First-principles data

compound & space group & case & functional & remark & result \\
\hline
SrCaAgN & Cmcm, #63 & - & SevenNet-l3i5 (machine-learned potential) & without LO-TO splitting & ω_max(Γ) 353 cm^-1 \\
FeCo3Au3 & Cm, #8 & +3% [100] uniaxial strain, lateral dimensions fixed & PBEsol & - & DOS within ~0.2 eV of EF 0.860 states/eV per atom; spin polarization near the Fermi level -61.67 %; largest atomic spin magnetic moment 2.784 μB; strain energy per atom 8.183 meV/atom; tension-positive uniaxial stress 6.161 GPa \\